- BaW24Al4B24As2 [P-42m], (001) surface: r²SCAN surface energy per unit area 0.58 J m-2
- CuHg2AlTe4 [Pmn2_1], (010) surface: r²SCAN+rVV10 surface energy per unit area 0.27 J m-2
- Al2VO4 [Imma], (101) surface: r²SCAN (remark: may be polar) surface energy per unit area 1.06 J m-2
- LiSrP [P6_3/mmc], (10-11) surface: r²SCAN (remark: may be polar) surface energy per unit area 1.04 J m-2
- Sc2CuAl [Fm-3m], (110) surface: r²SCAN surface energy per unit area 1.37 J m-2
- GeTe3 [P-3m1], (21-30) surface: r²SCAN+rVV10 surface energy per unit area 0.36 J m-2
- Ni6SnSb [Pmm2], (121) surface, NSP calculation: r²SCAN surface energy per unit area 1.61 J m-2
- La4O4TeSe [P-3m1], (01-13) surface: r²SCAN surface energy per unit area 0.66 J m-2
- Nb2Pt3S8 [Pbam], (210) surface: r²SCAN+rVV10 (remark: may be polar) surface energy per unit area 0.49 J m-2
- La3Ni2Cu9 [Immm], (012) surface, NSP calculation: r²SCAN surface energy per unit area 1.20 J m-2
- Ti2TcFe [R-3m], (01-18) surface: r²SCAN surface energy per unit area 2.50 J m-2
- PdBi [P6_3/mmc], (11-20) surface: r²SCAN+rVV10 surface energy per unit area 0.98 J m-2